V2Ag9Al3 intermetallic (space group P-3m1, no. 164) / DFT-PBE / ΔHf 0.18 eV atom⁻¹
hafnium zirconium niobium nitride Hf2ZrNb2N5 (space group Immm, no. 71) / DFT-PBE / ΔHf -1.50 eV atom⁻¹
NiCu2Zn intermetallic (space group P4/mmm, no. 123) / DFT-PBE / ΔHf -0.12 eV atom⁻¹
GaAlBN3 (space group Cmcm, no. 63) / SevenNet-0 (machine-learned potential) (remark: doubtful: it includes the strain energy of another functional's geometry) / ΔHf -0.64 eV atom⁻¹
GaAlNSb (space group P3m1) / DFT-PBEsol / ΔHf -0.13 eV atom⁻¹
zirconium titanium silicide ZrTiSi2 (space group P21/m, no. 11) / PET-OMat-S (machine-learned potential) / ΔHf -0.82 eV atom⁻¹
TaMoSe2Te2 (space group P3m1, no. 156) / PBE+D3(BJ) / ΔHf -0.49 eV atom⁻¹
Sn4SSeTe2 (space group Pm, no. 6) / DFT-PBE (remark: doubtful: it includes the strain energy of another functional's geometry) / ΔHf -0.29 eV atom⁻¹
Zn3PAs (space group Pmm2, no. 25) / DFT-PBEsol / ΔHf -0.08 eV atom⁻¹
SmCoIn intermetallic (space group Pnma, no. 62) / DFT-PBE / ΔHf -0.27 eV atom⁻¹
CdZnSe2 (space group P3m1) / DFT-PBEsol / ΔHf -0.59 eV atom⁻¹
L12 AuAg3 / PW91 / ΔHf -0.04 eV atom⁻¹